Formula, Space group, System, Method, Ionization potential [eV]
monoclinic zirconium(IV) oxide (0 0 1) surface, P21/c, film thickness 10.3 Å, HSE06@PBE, 8.24
Zn2Te3O8, C2/c, "(001) surface, 11.5 Å film", DFT (PBE), 5.79